DFT results

compound	space group	theory	computed band-gap energy [eV]
VMgN2	P2/c	HSE06	1.49
Rh3MoV2	P4/mmm	r2SCAN	0.00
UCs6S6	R-3	HSE06	2.39
ZrAcSbO6	P-31c	HSE06	5.18
IrNi5Co6	Cmmm	r2SCAN	0.00
NbMnS5	P2_1/m	HSE06	0.00
NbAg3Te4	P-43m	GW (G0W0 from r2SCAN)	1.83
NbCrTe5	P2_1/m	r2SCAN+rVV10	0.00
FeZnGeO4	P4_122	HSE06	1.90
AcBO3	Pnma	HSE06	6.65
Ag2BaSiTeSe3	P1	HSE06	1.14
Ac3LaCs4S8	R-3m	HSE06	3.50
TlAgAt2	I4/mcm	HSE06	1.59
CuCaKF6	Imma	r2SCAN	1.38
Sr2RaTe3	P-3m1	HSE06	2.40
Rh3ScLa2Ge4	P-4m2	r2SCAN	0.00
VZrSe4	C2/m	HSE06	0.00
Li5ReO5	C2/m	r2SCAN	0.18
I3Cl	Cmc2_1	HSE06	2.01
C4H12N2O13Sr2	P-1	HSE06	4.97
Mg2AsPO7	Cm	HSE06	6.23
C12H13N7O3	P-1	HSE06	3.37
NbURbO6	Imma	HSE06	3.42
Rb2SrOs2O7	I4/mmm	HSE06	1.99